{"formula": "Mg₆ZnIn₂", "sg": "P6̄2m, #189", "case": "neutral In-on-Mg antisite (In_Mg) (13-fold site), 27-atom cell, chemical potentials of the pure elements", "xc": "TM", "remark": "doubtful: it includes the strain energy of another functional's geometry", "defect formation energy [eV]": 0.2}
{"formula": "Ti₂NiAl", "sg": "I4/mmm, #139", "case": "(100) face, 10.3 Å thin film", "xc": "hybrid DFT (HSE06)", "work function [eV]": 4.1}
{"formula": "TaFeB", "sg": "P6̄2m, #189", "case": "(101̄0) face, 20.5 Å thin film", "xc": "vdW-DF-cx", "work function [eV]": 3.6}
{"formula": "HfSn2Se6", "sg": "P-3m1", "case": "neutral Se vacancy (site 1 of 3), 36-atom cell, from the pure elements", "xc": "PET-OMat-S+D3(BJ) (machine-learned potential)", "defect formation energy [eV]": 3.7}
{"formula": "AgCu₈Se₆", "sg": "R3̄, #148", "case": "neutral Cu vacancy defect (Vac_Cu) (7-fold site), 30-atom cell, chemical potentials of the pure elements", "xc": "rev-vdW-DF2", "remark": "doubtful: it includes the strain energy of another functional's geometry", "defect formation energy [eV]": 0.1}
{"formula": "ordered GeS₀.₅Se₁.₅", "sg": "Cm, #8", "xc": "PBEsol+D3", "computed widest gap near the Fermi level [eV]": 1.076, "computed gap between filled and empty levels [eV]": 1.076}
{"formula": "HfZr₂NbS₈", "sg": "C2/m, #12", "xc": "DFT (r2SCAN)", "remark": "doubtful: it includes the strain energy of another functional's geometry", "energy of formation [eV/atom]": -1.6}
{"formula": "Zr10AlSnSb4", "sg": "C2", "case": "neutral Zr-on-Sb antisite, 32-atom cell, from the pure elements", "xc": "PET-OMAD-S (machine-learned potential)", "defect formation energy [eV]": 2.8}
{"formula": "PbTi₃O₇", "sg": "P2₁/m, #11", "case": "Sc incorporated on the Ti sublattice (Sc_Ti) (site 3 of 3), 1 of 12 replaced", "xc": "DFT (r2SCAN)", "substitution energy [eV]": 1.0}
{"formula": "Y₄AgIn", "sg": "P4/mmm, #123", "case": "(110) face, 7.5 Å thin film", "xc": "DFT (r2SCAN)", "density of states within about 0.2 eV of the Fermi level [states/eV per atom]": 0.990}
{"formula": "MgCrF₆", "sg": "P312, #149", "xc": "DFT (PBEsol)", "bulk modulus [GPa]": 59}
{"formula": "Ti₃MoIr₂", "sg": "Cmmm, #65", "case": "(010) face, 13.1 Å thin film", "xc": "DFT (r2SCAN)", "surface energy [J/m2]": 2.4}
{"formula": "BaTiAsPO₈", "sg": "P3, #143", "xc": "SevenNet-l3i5 (machine-learned potential)", "bulk modulus [GPa]": 41}
{"formula": "SnPtS₃Se", "sg": "C2/m, #12", "xc": "GW (G0W0 from PBEsol)", "computed widest gap near the Fermi level [eV]": 1.374, "computed gap between filled and empty levels [eV]": 1.374}
{"formula": "Hf3ZnP", "sg": "Cmcm", "xc": "DFT (PBEsol)", "density of states within about 0.4 eV of the Fermi level [states/eV per atom]": 0.659}
{"formula": "MoCo₅", "sg": "P6̄2m, #189", "xc": "MACE-MPA-0 (machine-learned potential)", "remark": "without LO-TO splitting", "top optical phonon [cm-1]": 228}